Computed values

Ti substituting for Ru at the Σ7 (321)[-111] symmetric tilt grain boundary in CsCl-type RuAl, solute on the Ru site 2.9 Å away from the interface plane, boundary area of 1.00 nm² per solute atom; r²SCAN (remark: not checked against measurements); segregation energy relative to a substitutional site in bulk RuAl (negative = favorable segregation) -0.36 eV